DFT results

r2SCAN+rVV10 run on SiH2(NMe2)2 adsorbed on bare CoSi2(111), ending in a Si-Co-Si trilayer, coverage 0.91 per nm², intact (remark: partly dissociated, with a bond stretched by over 18%) finished: shortest bond length between an Si atom of the adsorbate and an Co atom of the surface = 2.36 angstrom, shortest bond length between an N atom of the adsorbate and an Si atom of the surface = 1.85 angstrom, largest Si-N bond length change upon adsorption = 0.340 angstrom, largest C-N bond length change upon adsorption = 0.025 angstrom